DFT results

bixbyite In2O3, Mo–vacancy complex (MoIn–VIn), 6-fold O-coordinated In site (mean distance 2.19 Å) and 6-fold O-coordinated In site (mean distance 2.19 Å), total magnetic moment 1 μB for q = +3 and 0 μB for q = +2
functional: HISS
remark: one charge is never the lowest (negative U)
offset ΔQ of the potential energy curve minima for charge states +3 and +2: 3.47 amu^½ Å
maximum ionic displacement between the +3 and +2 charge states: 0.14 Å